First-principles data

1. AlIn2GaO6 [P-6m2], Zn substituting for In, 1 in 6: DFT (PBE) total magnetic moment per cell 1 μB, largest single-site spin moment (m_max) 0.089 μB
2. SrMg2N2 [P-3m1], S substituting for N, 1 in 12: PBEsol0 (remark: doubtful) total magnetic moment per cell 0.500 μB, largest single-site spin moment (m_max) 0.028 μB
3. ordered Ga0.5Al0.5As0.5Sb0.5 [Pmm2], Ti at the Al position (Ti_Al), doped with 12.5% titanium and biaxially strained by -3% in the (001) plane (tetragonal {001}): PW91 total magnetic moment per cell 0.931 μB, largest single-site spin moment (m_max) 0.668 μB
4. ordered Hf0.25Zr0.75O2 [Pmm2], F at the O position (F_O) (site 6 of 6), x_F = 6.25%: AM05 (remark: doubtful) total magnetic moment per cell 0.050 μB, largest single-site spin moment (m_max) 0.008 μB
5. GeSiN2O [Cm], C at the N position (C_N) (next to 2 Ge and 1 Si), site fraction 1/12: DFT (PBE) total magnetic moment per cell 1 μB, largest single-site spin moment (m_max) 0.431 μB
6. zincblende InAs [F-43m], neutral As interstitial (As_i), 32-atom supercell: DFT (PBEsol) (remark: doubtful: the moment doesn't fit the electron count, so bands are partly filled on this k-mesh) total magnetic moment per cell 0.853 μB, largest single-site spin moment (m_max) 0.265 μB
7. ZnZrO3 [R3c], neutral vacancy on the Zr sublattice (V_Zr), 40-atom supercell: DFT (PBEsol) total magnetic moment per cell 3.996 μB, largest single-site spin moment (m_max) 0.311 μB
8. cubic BaSnO3 [Pm-3m], V substituting for Sn, 1 in 8: DFT (r2SCAN) total magnetic moment per cell 0.926 μB, largest single-site spin moment (m_max) 0.989 μB
9. CaMgFeH6 [F-43m], Al substituting for Fe, 1 in 4: hybrid DFT (HSE06) (remark: doubtful) total magnetic moment per cell 0.000 μB, largest single-site spin moment (m_max) 0.000 μB
10. ordered ZnS0.5Se0.5 [R3m], Ga at the Zn position (Ga_Zn) (next to 3 S and 1 Se), site fraction 1/14: DFT-LDA (remark: doubtful: the moment doesn't fit the electron count, so bands are partly filled on this k-mesh) total magnetic moment per cell 0.778 μB, largest single-site spin moment (m_max) 0.212 μB
11. LiZnP [F-43m], neutral vacancy on the Li sublattice (V_Li), 24-atom supercell: DFT (PBE) (remark: doubtful) total magnetic moment per cell 0.000 μB, largest single-site spin moment (m_max) 0.000 μB
12. 15R-SiC [R3m], neutral C interstitial, 40-atom cell: DFT (PBE) (remark: doubtful: the moment doesn't fit the electron count, so bands are partly filled on this k-mesh) total magnetic moment per cell 1 μB, largest single-site spin moment (m_max) 0.154 μB
13. ordered In0.5Al1.5O3 [R3], N at the O position (N_O) (4-fold site), x_N = 16.7%: DFT (PBEsol) total magnetic moment per cell 1 μB, largest single-site spin moment (m_max) 0.268 μB
14. ordered Ge0.5Si0.5O2 [Cmmm], neutral interstitial F atom (F_i), 24-atom supercell: r2SCAN+rVV10 total magnetic moment per cell 1 μB, largest single-site spin moment (m_max) 0.598 μB
15. MgZn2O3 [P3m1], neutral vacancy on the Mg sublattice (V_Mg) (site 2 of 2), 36-atom supercell: optB86b-vdW (remark: doubtful: the moment doesn't fit the electron count, so bands are partly filled on this k-mesh) total magnetic moment per cell 1.753 μB, largest single-site spin moment (m_max) 0.280 μB
16. ordered Sc0.125Ga0.5Al0.375N [Pm], neutral vacancy on the Ga sublattice (V_Ga) (site 1 of 4), 32-atom supercell: DFT-LDA (remark: doubtful: the cell, or its vacuum, may be too small for this result) total magnetic moment per cell 1 μB, largest single-site spin moment (m_max) 0.763 μB